{"compound": "Ge (germanium)", "system": "substitutional iridium atom (IrGe), ground-state structure at each charge state q", "method": "DD-r2SCAN", "relaxation volume (charge 0) [Å³]": -2.9, "slope of the formation energy with tensile biaxial strain in the (001) plane (charge 0, minimum over orientations) [meV/%]": -17, "slope of the formation energy with tensile biaxial strain in the (001) plane (charge 0, maximum over orientations) [meV/%]": 34, "slope of the formation energy with tensile strain under uniaxial stress along [110] (charge 0, minimum over orientations) [meV/%]": -48, "slope of the formation energy with tensile strain under uniaxial stress along [110] (charge 0, maximum over orientations) [meV/%]": 31}
{"compound": "Mo(HBr)(NH)Br3* → Mo(NH)Br3* + HBr* on the Mo/N-terminated β-Mo2N(001) surface", "method": "harmonic transition-state theory on rev-vdW-DF2", "remark": "this method missed its lab check on barriers", "log10 of the forward rate constant in s⁻¹ (200 °C)": 4.5, "log10 of the forward rate constant in s⁻¹ (300 °C)": 6.0, "log10 of the forward rate constant in s⁻¹ (400 °C)": 7.1}
{"compound": "zinc-blende SiGe", "system": "copper-for-silicon substitution (CuSi), an ordered alloy, charge -3, atom: Cu with 4 Ge at 2.29 Å, part of the defect", "method": "HSE06 ΔSCF on r2SCAN geometries", "remark": "such values missed their lab check, which had only other elements; one k-point can split like atoms by about 0.3 eV", "core-level Cu 2p binding-energy shift (relative to interstitial Cu at charge +1) [eV]": -2.45}
{"compound": "bilayer of a-Al2O3 on top of a-InGaZnO4", "system": "O atom (bonded to 2 Al at 1.69 to 1.82 Å and 1 Ga at 1.84 Å; 3.2 Å from the defect's centre; 0.1 Å into the amorphous Al2O3 from the interface) at an O vacancy with added F (charge +1; 0.7 Å into the amorphous Al2O3 from the interface) in a stack", "method": "r2SCAN ΔSCF on HSE06 geometries", "remark": "atoms' shifts narrowly missed their lab check; one small model of the interface; includes a wider rearrangement of the stack", "core-level O 1s binding-energy shift (relative to the mean line inside the amorphous Al2O3 without the defect) [eV]": 0.12}
{"compound": "ZrF4 (β polymorph), (-111) surface", "system": "reaction ZrH* + 3 F* → Zr vacancy + ZrHF3(g) at a top Zr atom (originally bonded to 6 F), 1.80 nm^2 surface supercell", "method": "ωB97M-V//r2SCAN+rVV10", "remark": "not checked against measurements", "desorption energy of the etch product [eV]": 2.55}
{"compound": "F-terminated m-ZrO2(-111) (18.0 F nm⁻²)", "system": "reaction Zr* + PMe3(g) → Zr(PMe3)* at a top Zr atom (originally bonded to 6 F; already out on the surface, 6.4 Å from its lattice site), surface: rebuilt, cell area: 1.33 nm²", "method": "rev-vdW-DF2//r2SCAN+rVV10", "remark": "not checked against measurements; a state may be metastable; the surface has many rebuilt forms, and lower ones may exist; the surface is metastable, as it has a lower form", "reaction energy of the ligand's uptake [eV]": -1.41}
{"compound": "aqueous cleavage of the Hf-N bond of Hf(NH2)3-NHHf(NH2)3 (a cluster model of a nitrogen-rich nitride of Hf) by OH⁻", "system": "3 additional explicit water molecules, 1 M etchant, hydrolysis", "method": "ωB97M-V/C-PCM//B3LYP-D4", "remark": "this method missed its lab check; includes the metal's uptake of water; the metal may hold too few waters; forms with a further bridge, which can be much lower, were left out", "Gibbs energy of the reactant complex relative to the separated reactants (25 °C) [kJ/mol]": -321.2, "Gibbs energy of the transition state relative to the separated reactants (Hf-N breaks, 25 °C) [kJ/mol]": -226.2}
{"compound": "amorphous Ta2O5", "system": "one Kr atom, at one cell's bottleneck, in a ring of 6 Ta and 6 O atoms, centred 1.97 Å from the nearest atom of the undisturbed glass, closest contact Kr to O 2.75 Å", "method": "r2SCAN+rVV10", "remark": "a learned potential made the glass; bonds of the glass change", "length of the hop over the barrier [Å]": 5.6, "largest net move of an atom of the glass in the hop over the barrier [Å]": 0.3, "barrier of that single hop from its shallower side (at coarser settings) [eV]": 1.31, "barrier of that single hop from its deeper side (at coarser settings) [eV]": 2.00}